Simulation summary

[r2SCAN] HfTi2C2N (P3m1): formation energy per atom = -1.37 eV per atom
[PET-OMat-S (machine-learned potential)] InCuHfSe3 (P21/m): formation energy per atom = -0.81 eV per atom
[r2SCAN+SOC] ordered Mg0.8Zn0.2Y (P4/mmm) (remark: doubtful: it includes the strain energy of another functional's geometry): formation energy per atom = -0.18 eV per atom
[r2SCAN] Mg3RhPt2In3 (P-62m) (remark: doubtful: it includes the strain energy of another functional's geometry): formation energy per atom = -0.58 eV per atom
[PBEsol] Sr2Ru3O8 (C2/m) (remark: doubtful): formation energy per atom = -1.65 eV per atom
[HSE06] V7Cr (I4/mmm) (remark: doubtful: it includes the strain energy of another functional's geometry): formation energy per atom = 0.12 eV per atom
[PBEsol] ordered Ge0.75Si0.25 (I-42d): formation energy per atom = 0.01 eV per atom
[MACE-MPA-0 (machine-learned potential)] TiRu4SiGe2 (Pmmm): formation energy per atom = -0.52 eV per atom
[HSE06+D3(BJ)] HfTe (P4/nmm) (remark: doubtful: it includes the strain energy of another functional's geometry): formation energy per atom = -0.87 eV per atom
[r2SCAN] La3Y5ScGa6 (F222): formation energy per atom = -0.53 eV per atom
[HSE06] CdSnWO6 (P42nm): formation energy per atom = -1.71 eV per atom
[r2SCAN] LiBrF4 (I-4): formation energy per atom = -1.69 eV per atom